Simulation summary

Crystal, System, Theory, Remark, Quadrupole coupling C_Q of ⁷¹Ga [MHz], Field-gradient asymmetry η
amorphous InGaZnO₄, "Ga atom (bonded to 4 O; 3.85 Å from the defect) at interstitial H (charge +1; as a hydroxyl; nearest metals Zn at 2.3 Å, Ga at 2.5 Å, Zn at 2.6 Å, Ga at 2.7 Å and Zn at 3.4 Å)", r2SCAN meta-GGA, such values missed their lab check; a learned potential made the glass, -27.7, 0.15